* Pt5Rh3 in I4/mmm, neutral O interstitial, 32-atom cell, Pt-rich: PBE (remark: doubtful: it includes the strain energy of another functional's geometry) formation enthalpy 2.45 eV
* Cu<sub>2</sub>SnS<sub>3</sub> (dicopper tin trisulfide) in Cc, (010) slab, 17.1 Å film: PET-MAD-S 1.6 (machine-learned potential) γ<sub>surf</sub> 0.50 J m⁻²
* Bi5SbSe3Te3 in P3m1: r²SCAN+rVV10 unit cell dimension a 4.299 Å, c-axis length 24.00 Å
* Fe<sub>3</sub>Al (triiron aluminide), slab model of the (110) surface, about 8 Å thick, with Ru for the outermost Fe: PBE near-Fermi-level density of states (DOS, window half-width ≈ 0.2 eV) 1.050 states/eV per atom, spin polarization ratio near the Fermi energy -11.65 %, largest on-site spin moment 2.335 μB